DFT results

According to r2SCAN, Sr2Zn5Al3 in No. 115 has an average Bader charge of Sr of 1.34 e, an average Bader charge of Zn of -0.51 e and an average Bader charge of Al of -0.05 e.
According to r2SCAN+rVV10, Tl4OBrF in No. 11 has a distance to the convex hull of 64 meV atom⁻¹, an E_coh of 3.13 eV atom⁻¹, a crystal density of 8.22 g/cm^3 and a formation enthalpy with spin-orbit coupling of -0.961 eV atom⁻¹.
According to r2SCAN + spin-orbit coupling, Y(OH)3 in No. 148 has a hole-band spin splitting of 0.00 meV, a valence-band spin-splitting strength αv of 0.00 eV Å, a conduction-electron spin splitting of 0.00 meV and a spin-splitting coefficient α for conduction electrons of 0.00 eV Å.
At the r2SCAN level, Mg2PtIn in No. 194 shows an Im ε_inter at ħω = 0.5 eV of 30, an Im ε_inter at ħω = 0.75 eV of 29, an Im ε_inter at ħω = 1 eV of 17, an Im ε_inter at ħω = 1.25 eV of 10, an Im ε_inter at ħω = 1.5 eV of 9.7 and an Im ε_inter at ħω = 2 eV of 20.
According to r2SCAN, Ag3CrO4Cl in No. 129 has a m* of holes parallel to the (001) plane of 11 mₑ and an effective mass of holes in the c direction of 0.54 mₑ.
At the r2SCAN level, Ac2IrHg in R-3m shows an Im ε_inter at ħω = 0.5 eV of 43, an Im ε_inter at ħω = 0.75 eV of 52, an Im ε_inter at ħω = 1 eV of 45, an Im ε_inter at ħω = 1.25 eV of 32, an Im ε_inter at ħω = 1.5 eV of 25 and an Im ε_inter at ħω = 2 eV of 16.
According to r2SCAN+rVV10, Sr2RhSi in No. 160 has an occupation n_4d per Rh atom of 8.7, a band center ε_4d − EF of occupied Rh states of -2.63 eV, an occupation n_3p per Si atom of 3.2 and a band center ε_3p − EF of occupied Si states of -2.80 eV.
At the r2SCAN level, cubic ReO3 shows a density of states at the Fermi level of 0.21 per eV per atom.
According to r2SCAN+U, SrCrF6 in R-3 has a saturation magnetization of 0.20 T.
According to r2SCAN+rVV10, Rb3NbPo2Se2 in No. 42 has a V/N of 40.2 Å³/atom.
According to r2SCAN+U+rVV10, K2WCl6 in No. 12 has a K-site Vzz of -0.32 ×10²¹ V/m², an asymmetry parameter of the electric field gradient at K of 0.63, a K quadrupolar coupling magnitude of 0.464 MHz, a highest NQR transition frequency for K of 0.246 MHz, a W-site Vzz of -27.0 ×10²¹ V/m² and an asymmetry parameter of the electric field gradient at W of 0.83.
At the r2SCAN level, Li3Pa3ZrSe8 in No. 166 shows an average atomic basin volume of lithium from Bader analysis of 4.0 Å^3, an average atomic basin volume of protactinium from Bader analysis of 22.0 Å^3, an average atomic basin volume of zirconium from Bader analysis of 14.7 Å^3 and an average atomic basin volume of selenium from Bader analysis of 34.5 Å^3.
According to r2SCAN+rVV10, C14H18Cl2N2O2 in No. 2 has an occupation n_2p per C atom of 2.7, a carbon 2p band centre (filled states only, valence band top at zero) of -5.04 eV, an occupation n_1s per H atom of 0.6, a hydrogen 1s band centre (filled states only, valence band top at zero) of -6.19 eV, an occupation n_2p per O atom of 4.1 and an oxygen 2p band centre (filled states only, valence band top at zero) of -4.71 eV.
At the r2SCAN level, SrYAu2 in No. 123 shows a plasma energy ħω_p of 5.14 eV, an rms band velocity at the Fermi level of 5.82 ×10⁵ m/s, a ρλ of 11.4 ×10⁻¹⁶ Ω m², a lowest plasma frequency ωp of 4.75 eV, a maximum plasma energy ħω_p of 5.33 eV and a ρ × λ (best axis) of 10.9 ×10⁻¹⁶ Ω m².
At the r2SCAN+rVV10 level, Rb2PbCl4 in No. 55 shows an effective mass of holes in the b direction of 1.0 mₑ, an effective mass of holes in the c direction of 2.4 mₑ and a hole effective mass along the a axis of 3.0 mₑ.
At the r2SCAN+U level, Na2FeRhO4 in No. 10 shows an average electron effective mass of 2.10 mₑ.